First-principles data

We ran ωB97M-V//r2SCAN+rVV10 on the etch step (*F)(*S)(*SH)ZnF → the surface without it + ZnF2(g) (ZnF2 leaving; once the site has reacted with 2 HF) on bare cubic zinc-blende ZnS(110) (1.22 nm² surface cell) (remark: not checked against measurements) and found that its reaction energy to the separated products is 1.55 eV.
When the reaction SiClI* → SiI* + Cl* on Sc/Si-terminated ScSi(010) (axes c < a < b) is calculated with RPBE//rev-vdW-DF2 (remark: not checked against measurements), the reaction energy E_rxn, non-interacting separate adsorbates is -1.52 eV.
When the reaction O-H* + O-Ti(NMe2)3* → (O)2Ti(NMe2)2* + HNMe2 (later ligand exchange; following O-H* + Ti(NMe2)4 → O-Ti(NMe2)3* + HNMe2; the grafted Ti is bonded to one O and one OH of the surface) on hydroxylated hexagonal La2O3(0001) with a surface OH concentration of 10.0 × 10¹⁴ cm⁻² (1.20 nm² surface cell) is calculated with r2SCAN+rVV10 (remark: not checked against measurements), the reaction energy to the adsorbed products, before desorption is 0.06 eV.
When the reaction Al(CH3CH(CH2)CH3)2* + RuCl2(CO)3* → Al(CH3CH(CH2)CH3)2Cl* + RuCl(CO)3* on Al/Ru-terminated RuAl(110) is calculated with RPBE//rev-vdW-DF2 (remark: this method puts whole depositions too far uphill), the reaction energy E_rxn, non-interacting separate adsorbates is -0.55 eV.
When the reaction TaCp(CO)2* → TaCp(CO)* + CO* on N-terminated ε-TaN(10-11) is calculated with RPBE//rev-vdW-DF2 (remark: this method puts whole depositions too far uphill; a pose with a barely broken bond is lower), the reaction energy E_rxn, non-interacting separate adsorbates is -0.33 eV.
We ran optB88-vdW//rev-vdW-DF2 on the reaction Ru(PhEt)* → Ru(cyclo[C(CH2CH2)CHCHCHCHCH])* + H* on Ru(10-15) precovered with 13.3 O per nm² (1.35 nm² cell, PhEt: ethylbenzene) (remark: this method puts whole depositions too far uphill; the layer rearranges into a higher form than its reference, and a lower one may exist; the search may have missed a lower arrangement of the layer) and found that its reaction energy E_rxn, non-interacting separate adsorbates is 1.26 eV.
We ran rev-vdW-DF2 on the reaction N2O* → NO* + N* on Ir(111) precovered with 2.9 PF3 per nm² (1.03 nm² cell) (remark: not checked against measurements) and found that its reaction energy E_rxn, non-interacting separate adsorbates is -1.19 eV.
When the reaction Mo(NH2)(PF3)* → Mo(PF3)* + NH2* on Mo/N-terminated β-Mo2N(001) is calculated with r2SCAN+rVV10//rev-vdW-DF2 (remark: this method puts whole depositions too far uphill), the reaction energy E_rxn, non-interacting separate adsorbates is 0.63 eV.
We ran r2SCAN on r2SCAN+rVV10 geometries on the reaction Si-H + HCl → Si-Cl + H2 of one molecule with one Si-H bond in silicon-rich hydrogenated amorphous silicon nitride (SiN:H) with 13% H (modelled as Si52N56H16) (at one 1.49 Å bond picked as typical, with the attacked Si bonded to 1 H, 1 N and 2 Si, and the leaving H to 1 Si) (remark: the same calculation in r2SCAN+rVV10 missed its lab check on reaction energies; the glass is a bond-switching model) and found that its reaction energy (relative to the gas-phase molecule and pristine glass, by-product in the gas phase, negative if exothermic) is -0.04 eV.
We ran r2SCAN+rVV10//rev-vdW-DF2 on adsorbed CH3NC(CH2)NCH2 splitting into adsorbed CH3NC(CH2)N and CH2 on the η2-CuAl(001) slab (Al/Cu-terminated, axes b < c < a) (remark: not checked against measurements) and found that its reaction energy E_rxn, non-interacting separate adsorbates is -0.74 eV.
When the reaction H* + H* → H2(g) (recombinative desorption) at two bonded surface atoms (Ga-H and N-H) on otherwise clean GaN(10-10), with one Si atom in the nearest like top site that isn't bonded to the site (1.32 nm² cell) is calculated with rev-vdW-DF2//r2SCAN+rVV10 (remark: not checked against measurements), the reaction energy to the separated products is 1.75 eV, the reaction energy to the adsorbed products, before desorption is 1.63 eV and the E_des of the gaseous product is 0.12 eV.
When the reaction SiH* → H* + Si* on Rh(100) is calculated with rev-vdW-DF2 (remark: not checked against measurements), the reaction energy E_rxn, non-interacting separate adsorbates is -0.24 eV.
When the reaction Si-O + NH3 → Si-NH2 + H-O of one molecule with one Si-O bond in vitreous Hf2Si2O5N2 (single bond site chosen for a low-lying transition state (Si–O, 1.61 Å), Si attacked with 3 O and 1 N bonded, O leaving with 1 Si and 1 Hf bonded at 166° to the bond) is calculated with PBE0-D3(BJ) on r2SCAN+rVV10 geometries (remark: the same calculation in r2SCAN+rVV10 missed its lab check on reaction energies; a learned potential made the glass; other bonds change too; the search is unsure in glasses with a metal; the attacked bond doesn't fully break), the energy of the product minus that of the free molecule plus the empty glass is 0.31 eV.
When the reaction SiBrN(CH3)2* → N(CH3)2* + SiBr* on Si-terminated ZrSi2(021) (axes c < a < b) is calculated with RPBE//rev-vdW-DF2 (remark: not checked against measurements), the reaction energy E_rxn, non-interacting separate adsorbates is -0.64 eV.
When I transfer from adsorbed MoOI2 to the Mo/Si-terminated tetragonal MoSi2(110) surface to give MoOI* and I* is calculated with RPBE//rev-vdW-DF2 (remark: this method puts whole depositions too far uphill), the reaction energy E_rxn, non-interacting separate adsorbates is 0.06 eV.
When the reaction In(CH3)2* → InCH3* + CH3* (decomposition of an adsorbed fragment; the group's CH3 moves to a surface In atom that is three or more bonds from its site, and its In atom bonds to a surface In atom that is bonded to its site) at two bonded surface atoms (In-CH3 and As-In(CH3)2) on otherwise clean InAs(110) surface (1.57 nm² surface cell) is calculated with RPBE//r2SCAN+rVV10 (remark: not checked against measurements), the energy change of the reaction is 0.25 eV and the reaction energy into the product at the optimal site identified is 0.10 eV.
When *CHOH → *COH + *H on NiAl(100) (Al-terminated) is calculated with rev-vdW-DF2 (remark: not checked against measurements), the reaction energy E_rxn, non-interacting separate adsorbates is 0.37 eV.
When surface step Al(CH3CH(CH2)CH3)2(CH2CHCH2)* → Al(CH3CH(CH2)CH3)2* + CH2CHCH2*, Ni2Al3(10-11), Al termination is calculated with optB88-vdW//rev-vdW-DF2 (remark: this method puts whole depositions too far uphill), the reaction energy E_rxn, non-interacting separate adsorbates is -0.52 eV.
When the reaction Al(CH3CH(CH2)CH3)3* → Al(CH3CH(CH2)CH3)2* + CH3CH(CH2)CH3* on Al/Cu-terminated θ-CuAl2(101) is calculated with rev-vdW-DF2 (remark: this method puts whole depositions too far uphill), the reaction energy E_rxn, non-interacting separate adsorbates is -0.60 eV.
When the reaction W(CO)5* → W(CO)4* + CO* (further dissociation; following W(CO)6 → W(CO)5* + CO*; the grafted W is bonded to three Al of the surface) on Al(111) clean surface (1.10 nm² surface cell) is calculated with rev-vdW-DF2//r2SCAN+rVV10 (remark: not checked against measurements), the energy change of the reaction is 0.56 eV and the reaction energy into the product at the optimal site identified is 0.42 eV.
We ran RPBE//rev-vdW-DF2 on *SiBrI → *SiBr + *I on Mo5Si3(110) (Si-terminated) (remark: not checked against measurements) and found that its reaction energy E_rxn, non-interacting separate adsorbates is -0.56 eV.
When the reaction O-H* + Ti(OEt)4 → O-Ti(OEt)3* + EtOH (first ligand exchange) on hydroxylated anatase TiO2(001), OH_t density = 4.7 nm⁻² (t = terminal) (1.28 nm² surface cell) is calculated with HSE06-D3(BJ)//r2SCAN+rVV10 (remark: not checked against measurements; other bonds change too; the path is probably at a poor site), the energy of reaction between isolated reactants and isolated products is -1.16 eV and the E_des of the gaseous product is 0.50 eV.
We ran RPBE//rev-vdW-DF2 on Al(CH3)2ClI* + ZrI3* → Zr(CH3)I3* + Al(CH3)ClI* over Al-terminated ZrAl3(110) in the D0_23 structure (remark: this method puts whole depositions too far uphill) and found that its reaction energy E_rxn, non-interacting separate adsorbates is -0.30 eV.
When the reaction Bi (adatom) + P (top layer) → Bi (top layer) + P (adatom) (an adatom's exchange into the top layer) on InP(110) clean surface (1.47 nm² surface cell) is calculated with r2SCAN+rVV10 (remark: not checked against measurements), the energy change of the reaction is 0.82 eV and the reaction energy into the product at the optimal site identified is 0.61 eV.
We ran optB88-vdW//rev-vdW-DF2 on the reaction Hf(CH3)2(Cp)* → Hf(CH3)2* + (Cp)* on Si-terminated HfSi(210) (axes b < c < a) (remark: this method puts whole depositions too far uphill) and found that its reaction energy E_rxn, non-interacting separate adsorbates is 0.79 eV.
We ran HSE06-D3(BJ)//r2SCAN+rVV10 with a CCSD(T) cluster correction on the reaction Ga(CH3)2* + H* → GaCH3* + CH4(g) (elimination from an adsorbed fragment; the group's CH3 leaves with the other site's H) at two bonded surface atoms (Ge-Ga(CH3)2 and Ge-H) on otherwise H-terminated Si(110) (1.25 nm² supercell) (remark: not checked against measurements) and found that its reaction energy to the separated products is 0.87 eV, its reaction energy to the adsorbed products, before desorption is 0.70 eV and its desorption energy E_des of the gaseous product is 0.17 eV.
When the ligand transfer F* + Al(CH3)3 → CH3* + AlF(CH3)2, which hands CH3 to a top Y atom (originally bonded to 3 O and 3 F) on fluorinated bixbyite Y2O3(111), with 3.1 F per nm² (1.94 nm² cell) is calculated with rev-vdW-DF2//r2SCAN+rVV10 (remark: not checked against measurements), the E_rxn, isolated reactants to isolated products is 0.87 eV, the reaction energy before product desorption, relative to the separated reactants is -1.62 eV and the desorption energy (E_des) of the gas-phase product is 2.49 eV.
When the ligand transfer F* + AlCl(CH3)2 → Cl* + AlF(CH3)2, which hands Cl to a top La atom (originally bonded to 9 F; already with 1 Cl in place of as many F) on LaF3 (0001) (1.33 nm² surface cell) is calculated with r2SCAN+rVV10 (remark: not checked against measurements; other bonds change too; the ligand ends on another atom), the ΔE_rxn from the most strongly bound state found to the separated products is 1.96 eV.
We ran optB88-vdW//rev-vdW-DF2 on the reaction Hf(cyclo[CCHCHCHCH])(NH)Cl* → Hf(cyclo[CCHCHCHCH])(NH)* + Cl* on Hf/N-terminated HfN(100) (remark: this method puts whole depositions too far uphill) and found that its reaction energy E_rxn, non-interacting separate adsorbates is 0.52 eV.
We ran HSE06-D3(BJ)//r2SCAN+rVV10 on the reaction Bi (second layer) + Si (top layer) → Bi (top layer) + Si (second layer) (direct exchange between the top two layers; the two bonded atoms swap places directly, with no adatom or vacancy to help) on clean Si(001)-2×1 at an in-plane strain of +3.0% (2.51 nm² surface cell) (remark: not checked against measurements; a bare dimer is flat rather than buckled in some state; its electronic state is in doubt; on this stretched face a flat dimer may be lower) and found that its energy change of the reaction is -1.26 eV and its reaction energy into the product at the optimal site identified is -1.34 eV.
When the reaction Se-Se + HCl → Se-Cl + H-Se of one molecule with one Se-Se bond in amorphous As2Se3 (at one 2.36 Å bond picked for a low transition state, with the attacked Se bonded to 1 Se and 1 As, and the leaving Se to 1 Se and 1 As at an angle of 99° to the bond) is calculated with PBE0-D3(BJ) on r2SCAN+rVV10 geometries (remark: the same calculation in r2SCAN+rVV10 missed its lab check on reaction energies; a learned potential made the glass), the energy of the product minus that of the free molecule plus the empty glass is 0.38 eV.
When the etch step (*Ge)GeBr3 + F(g) → *Ge• + GeBr3F(g) (F• breaking the last Ge-Ge back bond; once the site has reacted with 2 Br2) on Ge(100) 2×1 with both atoms of every dimer bearing one Br (1.28 nm² surface cell) is calculated with HSE06-D3(BJ)//r2SCAN+rVV10 (remark: not checked against measurements; includes the strain of a crowded layer; other bonds change too), the E_rxn, isolated reactants to isolated products is -4.75 eV, the reaction energy before product desorption, relative to the separated reactants is -5.32 eV and the desorption energy (E_des) of the gas-phase product is 0.56 eV.